DFT results

AlN, Br migration by the interstitial mechanism, wurtzite, charge -1 / CCSD(T) embedded in RPA+ (remark: r2SCAN's barrier changed by +0.30 eV from the smaller supercell to the larger, so it may not be converged in the cell's size; r2SCAN's value in the smaller cell, where this and the later corrections are taken, differs from the larger cell's by 0.31 eV; this method missed its lab check) / migration barrier in the (0 0 1) plane 1.35 eV